Calculated properties

Q: What does PBEsol give for a neutral Y-on-Al antisite (8-fold site) in Y5PdAl4 (P4/mmm) (40-atom cell)?
A: The N(E) within ~0.4 eV of E_F is 0.654 states/eV per atom.

Task: estimate the r²SCAN result for RuCuAl4 (I4/mmm).
Answer: N(E) within ~0.4 eV of E_F 0.433 states/eV per atom

Task: estimate the LDA result for the (11-20) surface of Sc3Sb2S (P-3m1) (7.8 Å film).
Answer: theoretical electronic band gap 0.00 eV

Q: What does HSE12s give for a thin (010)-oriented layer of MgZrNi2 (thickness ≈ 10 Å, indices referred to the ordered cell)?
A: The N(E) within ~0.2 eV of E_F is 0.547 states/eV per atom.

Q: What does rVV10 give for a neutral S-site vacancy (site 2 of 9) in Hf4VS9Te (P3m1) (45 atoms/cell)?
A: The N(E) within ~0.4 eV of E_F is 0.405 states/eV per atom, the near-E_F spin polarization is 32.52 %, the net spin magnetisation per cell is 3.487 μ_B and the largest atomic spin magnetic moment is 1.247 μ_B.

Q: What does rMS-RPBEl give for CrSeBr (P3m1) (remark: doubtful)?
A: The electron effective mass is 0.97 m_e.

Task: estimate the r²SCAN result for a sheet of SnAsSe3 (P63mc) (3 layers).
Answer: N(E) within ~0.2 eV of E_F 0.496 states/eV per atom

Q: What does DD-r²SCANH give for Zn replacing vanadium in MgVO3 (Cmcm) (12.5% Zn substitution)?
A: The theoretical HOMO-LUMO energy gap ΔE_HL is 2.451 eV, the net spin magnetisation per cell is 5 μ_B and the largest atomic spin magnetic moment is 0.810 μ_B.

Q: What does HSE06 give for Li3Hg2In3S8 (P-4)?
A: The Hill-averaged shear modulus G_H is 18.05 GPa, the Hill Young's modulus E_H is 47.63 GPa, the C11 is 56.31 GPa, the C12 is 34.81 GPa, the C13 is 38.47 GPa and the C33 is 60.74 GPa.

Task: estimate the LDA result for the (100) surface of RbCaSb (P4/nmm) (thickness t = 13.3 Å).
Answer: ionization potential 3.15 eV

Q: What does HISS give for Sc5Si6 (P2/m)?
A: The N(E) within ~0.4 eV of E_F is 0.317 states/eV per atom.

Task: estimate the r²SCAN result for the (100) surface of Nb5Pd2 (I4/mmm) (thickness t = 8.2 Å).
Answer: WF 3.82 eV